| Crystal | Space group | Case | Theory | Result |
|---|---|---|---|---|
| 4H-SiC | P63mc | Be on C's site, 4H polytype, charge +3, spin 1/2, on the quasi-cubic site of C, about C1 symmetry | DD-PBE0 on HSE06 geometries | net spin on all the Be atoms 0.10 electrons; net spin on all the C atoms 0.28 electrons; net spin on all the Si atoms 0.62 electrons |
| cubic diamond (carbon) | - | Be$_{C}$ center, spin-3/2 center with charge +1 and near-T$_{d}$ symmetry | r²SCAN on HSE06 geometries | net spin on all the Be atoms 0.26 electrons; net spin on all the C atoms 2.74 electrons |
| monoclinic gallium oxide | - | Be$_{Ga}$–Cl$_{O}$ center, spin-1/2 center with net charge +1 and roughly C1 symmetry, on the gallium site surrounded by 4 O at 1.84 Å on average and the oxygen site surrounded by 3 Ga at 1.91 Å on average | DD-PBE0 on HSE06 geometries | net spin on all the Be atoms -0.01 electrons; net spin on all the Cl atoms 0.02 electrons; net spin on all the Ga atoms -0.02 electrons; net spin on all the O atoms 1.01 electrons |